Task: estimate the DFT-r2SCAN result for CsTlHfO3 [I4mm].
Answer: theoretical lowest direct bandgap 3.13 eV